Simulation summary

According to harmonic transition-state theory on optB88-vdW//rev-vdW-DF2, the dissociation step *CCO → *CO + *C on the (111) facet of Rh (remark: the same calculation in rev-vdW-DF2 missed its lab check on barriers) has a log10(kf/s⁻¹) at 200 °C of 6.9, a log10(kf/s⁻¹) at 300 °C of 7.9, a log10(kf/s⁻¹) at 400 °C of 8.6 and a log10(k_rev/s⁻¹) at 300 °C, per site at unit coverages of 2.2.

According to harmonic transition-state theory on optB88-vdW//rev-vdW-DF2, MoF₃(ads) → MoF₂(ads) + F(ads) on the Mo(110) surface (remark: the same calculation in rev-vdW-DF2 missed its lab check on barriers) has a log10(kf/s⁻¹) at 200 °C of 9.2, a log10(kf/s⁻¹) at 300 °C of 9.8, a log10(kf/s⁻¹) at 400 °C of 10.3 and a log10(k_rev/s⁻¹) at 300 °C, per site at unit coverages of 5.7.

According to harmonic transition-state theory on RPBE//rev-vdW-DF2, the reaction cyclo[C(C(CH2)(CH3))CHCHC(CH3)CHCH]* → cyclo[C(C(CH2)2)CHCHC(CH3)CHCH]* + H* on Ru(10-15) has a log10(kf/s⁻¹) at 200 °C of 6.3, a log10(kf/s⁻¹) at 300 °C of 7.4, a log10(kf/s⁻¹) at 400 °C of 8.2, a log10(k_rev/s⁻¹) at 300 °C, per site at unit coverages of 6.5 and a log10 of the reactive sticking probability at 300 °C of 0.0.

According to harmonic transition-state theory on rev-vdW-DF2, the reaction Ti(C2H5)CpCl2* → Ti(C2H4)CpCl2* + H* on Al-terminated γ-TiAl(110) (remark: this method missed its lab check on barriers; the barrier may be too low, as DFT didn't follow the whole path; the barrier may be far too high, as the path may not begin at the reactant's lowest pose) has a log10(kf/s⁻¹) at 200 °C of 2.6, a log10(kf/s⁻¹) at 300 °C of 4.3, a log10(kf/s⁻¹) at 400 °C of 5.5 and a log10(k_rev/s⁻¹) at 300 °C, per site at unit coverages of 5.4.

According to harmonic transition-state theory on optB88-vdW//rev-vdW-DF2, the elementary reaction SiI₄* → SiI₃* + I* on Si-terminated MoSi₂(112) (tetragonal phase) at a preadsorbed Si coverage of 7.3 nm⁻² (in-plane cell area 1.24 nm²) (remark: the same calculation in rev-vdW-DF2 missed its lab check on clean surfaces' barriers; the search may have missed a lower arrangement of the layer) has a log10(kf/s⁻¹) at 200 °C of 9.3, a log10(kf/s⁻¹) at 300 °C of 10.0, a log10(kf/s⁻¹) at 400 °C of 10.4 and a log10 of the reactive sticking probability at 300 °C of 0.0.

At the harmonic transition-state theory on rev-vdW-DF2 level, CH₃CHCH₂* → CH₃CCH₂* + H* on the N-terminated ε-TaN(101̄1) surface (remark: this method missed its lab check on barriers) shows a log10(kf/s⁻¹) at 200 °C of 5.7, a log10(kf/s⁻¹) at 300 °C of 7.0, a log10(kf/s⁻¹) at 400 °C of 8.0, a log10(k_rev/s⁻¹) at 300 °C, per site at unit coverages of 1.2 and a log10 of the reactive sticking probability at 300 °C of 0.0.

At the harmonic transition-state theory on rev-vdW-DF2 level, the reaction C2H2* → 2 CH* on Si-terminated CoSi2(111) (remark: this method missed its lab check on barriers; the saddle has no imaginary mode on a rigid slab) shows a log10(kf/s⁻¹) at 200 °C of -8.0, a log10(kf/s⁻¹) at 300 °C of -4.2, a log10(kf/s⁻¹) at 400 °C of -1.6, a log10(k_rev/s⁻¹) at 300 °C, per site at unit coverages of 11.0 and a log10 of the reactive sticking probability at 300 °C of -0.5.

According to harmonic transition-state theory on RPBE//rev-vdW-DF2, the decomposition of surface-bound N₂H₄ to surface-bound NH₂NH and H on Ir(111) with 7.8 coadsorbed NH per nm² (in-plane cell area 1.03 nm²) (remark: the layer rearranges into a higher form than its reference, and a lower one may exist; the reactant is unbound in this method, so this means little) has a log10(kf/s⁻¹) at 200 °C of 4.9, a log10(kf/s⁻¹) at 300 °C of 6.3 and a log10(kf/s⁻¹) at 400 °C of 7.3.

At the harmonic transition-state theory on RPBE//rev-vdW-DF2 level, CH₃N(CH₃)CH₂CN(CH₃)CH₃(ads) → CH₃N(CH₂)CH₂CN(CH₃)CH₃(ads) + H(ads) on the Co(0001) surface shows a log10(kf/s⁻¹) at 200 °C of 3.9, a log10(kf/s⁻¹) at 300 °C of 5.4, a log10(kf/s⁻¹) at 400 °C of 6.5 and a log10(k_rev/s⁻¹) at 300 °C, per site at unit coverages of 6.1.

According to harmonic transition-state theory on RPBE//rev-vdW-DF2, C₂H₅* → CH₃CH* + H* on Ni/Si-terminated NiSi(111) (remark: the barrier may be too low, as DFT didn't follow the whole path) has a log10(kf/s⁻¹) at 200 °C of -1.2, a log10(kf/s⁻¹) at 300 °C of 1.2, a log10(kf/s⁻¹) at 400 °C of 3.0 and a log10(k_rev/s⁻¹) at 300 °C, per site at unit coverages of 3.3.

At the harmonic transition-state theory on RPBE//rev-vdW-DF2 level, AlClI₃(a) → AlI₃(a) + Cl(a) on the Al-terminated (001) face of θ-CuAl₂ (remark: an adsorbate has partly split; no saddle was found on the path) shows a log10(kf/s⁻¹) at 200 °C of 12.8, a log10(kf/s⁻¹) at 300 °C of 13.0 and a log10(kf/s⁻¹) at 400 °C of 13.1.

At the harmonic transition-state theory on r2SCAN+rVV10//rev-vdW-DF2 level, the reaction SiHI* → SiI* + H* on Si-terminated tetragonal WSi2(112) (remark: the same calculation in rev-vdW-DF2 missed its lab check on barriers; the barrier may be too low, as DFT didn't follow the whole path) shows a log10(kf/s⁻¹) at 200 °C of 6.4, a log10(kf/s⁻¹) at 300 °C of 7.5, a log10(kf/s⁻¹) at 400 °C of 8.3 and a log10(k_rev/s⁻¹) at 300 °C, per site at unit coverages of 5.6.

According to harmonic transition-state theory on r2SCAN+rVV10//rev-vdW-DF2, AlBrI* → AlI* + Br* on the Al-terminated Al₃Ta(110) surface (remark: the same calculation in rev-vdW-DF2 missed its lab check on barriers) has a log10(kf/s⁻¹) at 200 °C of 6.7, a log10(kf/s⁻¹) at 300 °C of 7.7 and a log10(kf/s⁻¹) at 400 °C of 8.4.

At the harmonic transition-state theory on r2SCAN+rVV10//rev-vdW-DF2 level, the reaction Ti(NH)F* → TiF* + NH* on N/Ti-terminated TiN(100) (remark: the same calculation in rev-vdW-DF2 missed its lab check on barriers) shows a log10(kf/s⁻¹) at 200 °C of -18.0, a log10(kf/s⁻¹) at 300 °C of -12.6, a log10(kf/s⁻¹) at 400 °C of -8.8 and a log10(k_rev/s⁻¹) at 300 °C, per site at unit coverages of 8.9.

At the harmonic transition-state theory on optB88-vdW//rev-vdW-DF2 level, the reaction SiFN(CH3)2* → SiN(CH3)2* + F* on Co/Si-terminated CoSi(100) (remark: the same calculation in rev-vdW-DF2 missed its lab check on barriers) shows a log10(kf/s⁻¹) at 200 °C of 5.3, a log10(kf/s⁻¹) at 300 °C of 6.6, a log10(kf/s⁻¹) at 400 °C of 7.5 and a log10(k_rev/s⁻¹) at 300 °C, per site at unit coverages of 11.4.

At the harmonic transition-state theory on rev-vdW-DF2 level, ScCl₃* → ScCl₂* + Cl* on Al/Sc-terminated Al₃Sc(111) (remark: this method missed its lab check on barriers) shows a log10(kf/s⁻¹) at 200 °C of 5.3, a log10(kf/s⁻¹) at 300 °C of 6.6, a log10(kf/s⁻¹) at 400 °C of 7.5, a log10(k_rev/s⁻¹) at 300 °C, per site at unit coverages of 12.0 and a log10 of the reactive sticking probability at 300 °C of 0.0.